[rev-vdW-DF2] Q³ α-cristobalite SiO2(101) surface (4.9 SiOH nm⁻²), band of the Zr-O stretch of O bonded to Hf and Zr (mixed with the Hf-O stretch of O bonded to Hf and Zr; one mode per cell) at the reacting site after the step Hf-O-H* + ZrCl4 → Hf-O-ZrCl3* + HCl (earlier: HfCl4 binds at O-H and loses Cl as HCl, then H2O replaces the grafted group's Cl with OH, releasing HCl (three times)), 1.6 nm² per periodic cell (remark: such values missed their lab check in r2SCAN+rVV10; the product may have lower forms; less sure, as it couples to atoms that were held): harm. freq. = 606 cm-1
[HISS] w-AlN, gold-for-aluminum substitution (AuAl), spin state with total moment 2 μB for defect charge +2 and 3 μB for defect charge +1 (remark: this method missed its lab check): double donor level (2+/+) above E_v = 0.50 eV, double donor level (2+/+) below E_c = 6.12 eV
[r²SCAN] C_O with added H near the a-SiO2/a-InGaZnO4 interface, 2.5 Å deep in a-InGaZnO4, measured from interface 2 (remark: one site in one model; one charge is only metastable; the glass itself may hold the carrier; the passivant doesn't stay bonded at the defect; includes a wider rearrangement of the stack; an unsure charge correction; its depth differs with its charge; the same calculation in HSE06 missed its lab check): thermodynamic transition level ε(+5/-1) relative to the valence band maximum of amorphous InGaZnO4 = 1.59 eV
[TASK] O vacancy with added 2 H near the interface of SiO2 on Si0.75Ge0.25(001) strained to Si, 0.3 Å from interface 1 on the Si0.75Ge0.25 side (remark: one site in one model; a metastable level in HSE06; the same calculation in HSE06 missed its lab check): ε(+2/+1) − E_VBM, Si0.75Ge0.25 = 0.33 eV
[HSE06-D3(BJ)//r2SCAN+rVV10] (2×1) Ge(100) with one hydrogen atom chemisorbed on each atom of the surface dimers, etch step (*Ge)2(*GeH)GeH + H2O(g) → (*Ge)2GeH(OH) + *GeH2 (H2O breaking the Ge-Ge dimer bond), A_cell = 1.28 nm² (remark: r2SCAN+rVV10 missed its lab check on barriers): ΔE‡ relative to the adsorbed reactants = 1.41 eV, overall energy barrier (largest rise from any state to a later one) = 1.41 eV
[PBEsol] β-Si3N4(0001) with 6.0 NH2/nm² and 6.0 NH/nm², band of the symmetric C-H stretch of CH3 bonded to C (one mode per cell) at the reacting site after the step N-Hf(NH2)(NEtMe)2* + NH3 → N-Hf(NH2)2(NEtMe)* + HNEtMe (earlier: Hf(NEtMe)4 binds at N-H and loses NEtMe as HNEtMe, then NH3 replaces the grafted group's NEtMe with NH2, releasing HNEtMe), 1.5 nm² per periodic cell (remark: not checked against measurements; the product may have lower forms; rough, from few k-points): infrared intensity per cell, sum of the two in-plane polarizations = 34 km/mol
[harmonic transition-state theory on r2SCAN+rVV10//rev-vdW-DF2] reaction Co(iPr-amd)2* + H* → Co(iPr-amd)* + HiPr-amd* on Co/Si-terminated CoSi2(110), HiPr-amd: N,N'-diisopropylacetamidine, iPr-amd: N,N'-diisopropylacetamidinate (remark: the same calculation in rev-vdW-DF2 missed its lab check on barriers; the saddle is only one stage's, and another may be higher; the barrier may be far too high, as the path may not begin at the reactant's lowest pose; DFT didn't follow the whole path): log10 of the forward reaction rate per site in s⁻¹ at unit coverages and 200 °C = 5.7, log10 of the forward reaction rate per site in s⁻¹ at unit coverages and 300 °C = 6.9, log10 of the forward reaction rate per site in s⁻¹ at unit coverages and 400 °C = 7.8, 300 °C reverse rate constant per site at unit coverages, log10(k/s⁻¹) = -20.0
[r2SCAN+rVV10 on rev-vdW-DF2 geometries] adsorbate-free Au(111) surface, ordered monolayer of the amine C4H11N (R-NH2 → RNH2*, R = butyl) (remark: not checked against measurements; without the herringbone reconstruction; a small difference, which magnifies errors; at one density or more, not every molecule is bonded to the surface): ΔE_rxn per additional molecule for a coverage change from 3.92 to 4.58 nm⁻² (exothermic if negative) = 0.3 eV, ΔE_rxn per additional molecule for a coverage change from 4.58 to 5.49 nm⁻² (exothermic if negative) = -1.7 eV
[r²SCAN] Ru(0001), with a full layer of H in fcc hollows, recoil ejection of RuH from the surface, outward-normal kick to the whole RuH group incl. shared ligands, 9 Ru-Ru, 2 Ru-H and 2 H-Ru bonds to the surface, Ru 1.04 Å below the highest atom, 1.01 nm² cell, 0 K (remark: this method missed its lab check on differences between elements' cohesive energies): rigid separation energy of neutral RuH from the surface (no atoms relaxed) = 8.63 eV
[r²SCAN] Si2W [I4/mmm, #139], hafnium diffusing by the vacancy mechanism, substituting for W, as a complex with a vacant W site: μ(Hf) at the transition state = 0 μ_B, relaxation volume ΔV_rel at the transition state = 14.0 Å^3, nearest hafnium-silicon distance at the transition state = 2.52 Å, nearest hafnium-tungsten distance at the transition state = 3.17 Å
[ωB97M-V/SMD//B3LYP-D4] the aqueous cleavage of the Ti-N bond of TiF3-NH2 (a cluster model of the oxidised surface of a nitride of Ti) by H3PO4, 3 further explicit waters, etchant at 1 mol/L, a path on which the metal first binds the new group (remark: this method missed its lab check; includes the metal's uptake of water; the metal may hold too few waters): electronic energy of the pre-reaction complex with respect to the separated reactants = -169.7 kJ mol⁻¹, ΔE‡_el (separated reactants → TS1, Ti-O bond formation) = -138.7 kJ mol⁻¹, first-intermediate electronic energy (after the metal binds a new group other than water, before bond cleavage) referenced to the reactants at infinite separation = -152.4 kJ mol⁻¹, electronic energy of TS2 (H transfer) relative to the separated reactants = -143.3 kJ mol⁻¹, ΔE_el of INT2 vs. separated reactants (scissile bond intact, new non-aqua ligand on the metal) = -195.6 kJ mol⁻¹, E_el(TS3, Ti–N breaking and H transfer) − E_el(separated reactants) = -141.8 kJ mol⁻¹
[transition-state theory on r2SCAN+rVV10] vitreous HfSiO4, reaction Si-O + CH3OH → Si-OCH3 + H-O of one molecule with one Si-O bond, one site selected for a low-lying product, d(Si–O) = 1.59 Å, ∠Si–O–Hf = 103°, attacked Si with 4 O neighbors, leaving O with 1 Si and 1 Hf (remark: not checked against measurements; a learned potential made the glass; other bonds change too; the search is unsure in glasses with a metal; leaves out any barrier to the bond's final parting; no tunnelling or back reaction): common logarithm of the rate per bond in s⁻¹ at sorption equilibrium with 1 bar of gas at 400 °C = -2.0, common logarithm of the rate per bond in s⁻¹ at sorption equilibrium with 1 bar of gas at 900 °C = 0.4
[PBEsol on HSE06 geometries] anatase (O2Ti), nickel-for-titanium substitution (NiTi), charge +2, spin 1, about C2 symmetry, nucleus: O with 1 Ni at 1.84 Å and 2 Ti at 1.98 to 1.99 Å, 2.59 Å from the atom with the most spin, mean of 2 alike (remark: a lower, rearranged state exists): ¹⁷O hyperfine coupling (A_xx + A_yy + A_zz)/3 = 0.19 MHz, ¹⁷O dipolar hyperfine coupling T (A∥ = a_iso + 2T) = -4.67 MHz, ¹⁷O C_Q = -6.62 MHz, integrated spin magnetization in the atom's Voronoi volume = 0.035 electrons
[transition-state theory with Eckart tunneling on PW6B95-D3(BJ)//ωB97X-D3(BJ)] vapor-phase conversion of In(CH3)3 to In((CH3)3CNH)(CH3)2 by protonolysis with (CH3)3CNH2 (byproduct CH4) (remark: the same calculation in ωB97M-V missed its lab check on rates): log10 rate constant (cm3 molecule-1 s-1, 100 °C, high-P limit) = -24.4, log10 rate constant (cm3 molecule-1 s-1, 200 °C, high-P limit) = -22.7, log10 rate constant (cm3 molecule-1 s-1, 300 °C, high-P limit) = -21.5, log10 rate constant (cm3 molecule-1 s-1, 400 °C, high-P limit) = -20.6
[r2SCAN with half a core hole] Ga-Zn-O in the amorphous phase (Ga:Zn at. ratio 1:5), O atom (neighbours Zn at 1.87 Å (which has 4 O), Zn at 2.00 Å (4 O), Zn at 2.04 Å (4 O), Zn at 2.05 Å (4 O)), pristine structure from quench run 7, 1 eV line broadening, absolute energy scale set by the measured peak of ZnO (remark: such values missed their lab check; a learned potential made the glass): rising-edge energy at 0.25 Mb in the O K-edge absorption spectrum = 531.60 eV, spectral centroid E_c of the oxygen K-edge absorption in the range 528 to 548 eV = 539.19 eV, photon energy of the 1st of 4 absorption maxima at the oxygen K edge = 533.9 eV, energy of the 2nd of 4 maxima in the oxygen K-edge X-ray absorption spectrum = 537.8 eV, E_peak (O K-edge absorption, peak 3 of 4) = 540.5 eV, photon energy of the 4th of 4 absorption maxima at the oxygen K edge = 544.9 eV
[r2SCAN+rVV10] ZrO2 + 12.5 at.% Ce (cation basis), orthorhombic Pbca, antipolar, ε_xx = ε_yy = 0% referred to the polar phase's (111) plane, this phase's own lowest-energy orientation, one SQS realization, Zr28Ce4O64: average effective coordination number of Ce = 6.8, average length of bonds to Ce = 2.272 Å, average effective coordination number of Zr = 6.8, average length of bonds to Zr = 2.157 Å, average effective coordination number of O = 3.4, average length of bonds to O = 2.166 Å